ZnCdTe (31.25% Zn)/Zn0.3125Cd0.5Mg0.1875S0.3125Te0.6875 heterojunction grown on Zn0.375Cd0.625Te(001) / HSE06 + SOC / CBM of Zn0.3125Cd0.5Mg0.1875S0.3125Te0.6875 relative to Zn0.3125Cd0.6875Te -0.158 eV / VBM of Zn0.3125Cd0.6875Te relative to Zn0.3125Cd0.5Mg0.1875S0.3125Te0.6875 0.171 eV / computed energy gap of Zn0.3125Cd0.6875Te 1.40 eV / computed energy gap of Zn0.3125Cd0.5Mg0.1875S0.3125Te0.6875 1.42 eV
RbNdO2(0001) [R-3m]/WSe2(0001) [P6_3/mmc] heterojunction / r²SCAN+rVV10 with HSE06 band edges (remark: 4f levels left out) / VBM of RbNdO2 relative to WSe2 0.231 eV / CBM of RbNdO2 relative to WSe2 3.60 eV
PtSb(10-11) [P6_3/mmc]/MnO(100) [Fm-3m] junction / r²SCAN+rVV10 / shortest interfacial contact distance 2.30 Å / interfacial dipole shift 1.55 eV
TaC(100) [Fm-3m]/BAsO4(100) [I-4] junction / r²SCAN+rVV10 / shortest interfacial contact distance 1.99 Å / interfacial dipole shift -2.53 eV
SmRh(100) [Pm-3m] deposited on KI(100) [Fm-3m] / r²SCAN+rVV10 with HSE06 band edges (remark: this method failed a lab check: a barrier's change between two metals on one substrate; 4f levels left out) / n-type Schottky barrier height 1.19 eV / p-type Schottky barrier height 3.52 eV
Li(110) [Im-3m]/NbP(101) [I4_1md] junction, lattice match 4 / r²SCAN+rVV10 / shortest interfacial contact distance 2.27 Å / work function difference (Li minus NbP) -2.15 eV
TlF3(010) [Pnma]/MoTe2(0001) [P6_3/mmc] junction / r²SCAN+rVV10 / interfacial work of separation 0.565 J/m2 / shortest interfacial contact distance 2.98 Å / interfacial dipole shift 2.75 eV
ML WSi2N4 supported on CuZn(110) / r²SCAN+rVV10 / work per unit area to rigidly separate the interface 0.348 J/m2 / vertical separation dz at the interface 3.42 Å / work function Φ of the contact 4.86 eV / vacuum level change (sheet-covered minus bare surface) -0.528 eV
Na(100) [Im-3m]/MoP(10-11) [P-6m2] junction, lattice match 2 / r²SCAN+rVV10 / interfacial work of separation 1.38 J/m2 / shortest interfacial contact distance 2.75 Å / work function difference (Na minus MoP) -1.74 eV
P-4m2 InGaP2(100) [zincblende (110)] on Pnma CaZrO3(001) / r²SCAN+rVV10 with HSE06 band edges / VBM of InGaP2 relative to CaZrO3 2.97 eV / CBM of InGaP2 relative to CaZrO3 -0.882 eV
MoSSe/Mo0.25W0.75Se2 heterobilayer / r²SCAN+rVV10 / E_bind 17.5 meV/Å^2 / interfacial distance 3.53 Å / dipole-induced potential step at the interface -0.00676 eV
Au(111) [Fm-3m]/Tm2O2S(0001) [P-3m1] junction / r²SCAN+rVV10 / shortest interfacial contact distance 2.58 Å / interfacial dipole shift 0.819 eV
HfZrO4(110) [P-1] [baddeleyite (110)]/Ba3W2O9(11-20) [R-3c] junction / r²SCAN+rVV10 / interfacial work of separation 0.863 J/m2 / shortest interfacial contact distance 2.08 Å / interfacial dipole shift 1.79 eV
Si/Si0.625Ge0.375 on Si0.625Ge0.375(110) / HSE06 + SOC / CBM of Si0.625Ge0.375 relative to Si 0.217 eV / VBM of Si relative to Si0.625Ge0.375 -0.217 eV / computed energy gap of Si 1.01 eV / computed energy gap of Si0.625Ge0.375 1.01 eV
Pt(111) bonded to TiO2-terminated SrTiO3(001) / r²SCAN+rVV10 (remark: this method failed a lab check: a work of adhesion's change between two substrates) / interfacial work of separation 1.27 J/m2 / W_adh (upper limit 2 × metal surface energy) 1.27 J/m2 / contact angle θ 113 °
GaSiO3 (space group I4_1/a, tetragonal) / DFT (r2SCAN) / volume 15.7 Å^3/atom
Li(100) [Im-3m]/NiAs(10-11) [P6_3/mmc] junction, lattice match 3 / r²SCAN+rVV10 / interfacial work of separation 2.24 J/m2 / shortest interfacial contact distance 2.44 Å / work function difference (Li minus NiAs) -1.98 eV
CuTe(001) [Pmmn]/Al(100) [Fm-3m] junction / r²SCAN+rVV10 / interfacial work of separation 0.378 J/m2 / shortest interfacial contact distance 2.90 Å / work function difference (CuTe minus Al) 0.398 eV
Zr2Ni(101) [I4/mcm]/Sr2ZnN2(110) [I4/mmm] junction / r²SCAN+rVV10 (remark: this method failed a lab check: work of separation) / interfacial work of separation 2.20 J/m2
In(101) [I4/mmm]/LaMg2(111) [Fd-3m] junction, lattice match 3 / r²SCAN+rVV10 / shortest interfacial contact distance 2.87 Å
GaSb(110) [F-43m]/InP(110) [F-43m] heterojunction / r²SCAN+rVV10 with HSE06 band edges / VBM of GaSb relative to InP 1.08 eV / CBM of GaSb relative to InP 0.311 eV
Ag host with Ir solute at T = 550 K / DFT (r2SCAN) / GB segregation free energy 0.00100 eV / GB segregation energy at the energetically preferred site -0.012 eV / solute-induced volume change ΔV per solute atom -4.50 Å³
KMgH3(110) [Pm-3m]/CuGaSe2(101) [I-42d] junction, lattice match 2 / r²SCAN+rVV10 / interfacial work of separation 0.921 J/m2 / shortest interfacial contact distance 1.57 Å / interfacial dipole shift -1.38 eV
CaSb2O6(10-12) [P-31m]/ZrO2(100) [P4_2/nmc] junction, lattice match 2 / r²SCAN+rVV10 / interfacial work of separation 2.07 J/m2 / shortest interfacial contact distance 1.96 Å / interfacial dipole shift 0.791 eV